According to SCAN, Ti2O [Cmcm] has a density of states N(E) averaged over approximately E$_{F}$ ± 0.2 eV of 0.378 states/eV per atom.

At the r2SCAN-L level, CuAl [P6/mmm] shows a density of states N(E) averaged over approximately E$_{F}$ ± 0.2 eV of 0.285 states/eV per atom.

According to LDA+SOC, BaLa$_{2}$Se$_{3}$ [P$\bar{3}$m1] (applied [11$\bar{2}$0]–[0001] shear of +3.6%) has a density of states N(E) averaged over approximately E$_{F}$ ± 0.2 eV of 0.493 states/eV per atom.

According to MS-B86bl, GdIr$_{2}$Ga$_{2}$ [I4/mmm] (-1% axial strain in the [001] direction) has a density of states N(E) averaged over approximately E$_{F}$ ± 0.2 eV of 0.456 states/eV per atom, a spin polarization around the Fermi energy of -12.11 %, a maximum site-projected spin moment of 6.891 Bohr magnetons, an E(ε) − E(0) of 0.885 meV/atom and a tension-positive uniaxial stress of -1.630 GPa.

At the optB88-vdW level, TaTiW$_{2}$ [Fm$\bar{3}$m] shows a density of states N(E) averaged over approximately E$_{F}$ ± 0.2 eV of 1.205 states/eV per atom, an average electron speed at the Fermi level of 5.183 10⁵ m/s, a Voigt–Reuss–Hill shear modulus of 58.77 GPa, a Young's modulus E in the Hill approximation of 162.0 GPa, a C11 of 296.8 GPa and a C12 of 183.4 GPa.

According to SCAN, TaPt$_{2}$Cu [Pmmm] has a density of states N(E) averaged over approximately E$_{F}$ ± 0.2 eV of 0.419 states/eV per atom and an average electron speed at the Fermi level of 6.531 10⁵ m/s.

At the revTPSS level, HfRu$_{2}$Si$_{2}$ [I4/mmm] (lattice fixed to that of HfNi$_{2}$Si$_{2}$) shows a density of states N(E) averaged over approximately E$_{F}$ ± 0.2 eV of 0.619 states/eV per atom.

At the DFT-PBEsol level, La2RhPd [Amm2] shows a density of states N(E) averaged over approximately E$_{F}$ ± 0.2 eV of 0.600 states/eV per atom, an average electron speed at the Fermi level of 5.079 10⁵ m/s, a Voigt–Reuss–Hill shear modulus of 19.28 GPa, a Young's modulus E in the Hill approximation of 53.65 GPa, a directionally averaged bare plasma frequency of 4.495 eV and a ρ × λ (directional average) of 13.76 10⁻¹⁶ Ω m².